First-principles data

Calculations on Fe2IrRhTi4 in P4/nmm, tetragonal (2:2 superlattice) with r2SCAN yield a magnetic moment of 0.2 μB per atom.
Calculations on Al3Ru2 in I4/mmm, tetragonal with BEEF-vdW yield a formation energy of -0.7 eV per atom.
With r2SCAN, we obtain for AlCo2Ni in Fm-3m, cubic a density of states within about 0.4 eV of the Fermi level of 0.649 states/eV per atom, a spin polarisation near the Fermi level of -42.12 % and a largest spin moment on one atom of 1.325 μB.
With vdW-DF2, we obtain for PtSi2Ti in Cmcm, orthorhombic (remark: doubtful: it includes the strain energy of another functional's geometry) a formation energy of -0.3 eV per atom.
With PET-OMat-S (machine-learned potential), we obtain for rock-salt magnesium selenide a volume of 21 Å³ per atom.
Calculations on MnTiW in I4mm, tetragonal with HSE06 yield a volume of 14 Å³ per atom.
Calculations on Co4ZrTiSi4 in Pmmn (2 + 2 superlattice) with PBEsol yield a formation energy of -0.8 eV per atom.
Calculations on AlCoRuTa in F-43m, cubic with MACE-MPA-0 (machine-learned potential) yield a Poisson's ratio (Hill average) of 0.342, a longitudinal speed of sound in a polycrystal of 5.771 km/s, a transverse speed of sound in a polycrystal of 2.830 km/s and an elastic Debye temperature of 392.8 K.
With PBEsol+DMFT, we obtain for VCrSnC in P-3m1 a largest lasting moment of a d shell in the paramagnet of 0.693 μB, a largest instantaneous moment of a d shell of 2.045 μB and a mass enhancement of the quasiparticles of 1.504.
With r2SCAN, we obtain for LuIrAl2 in Cmcm a formation energy of -0.9 eV per atom.
Calculations on Co3Ir in Imm2, orthorhombic with r²SCAN+rVV10 (remark: doubtful: it includes the strain energy of another functional's geometry) yield a formation energy of 0.0 eV per atom.
With HSE06, we obtain for Mo2Ni3Pt3 in R-3m, rhombohedral (2:2 superlattice) a density of states within about 0.4 eV of the Fermi level of 0.818 states/eV per atom.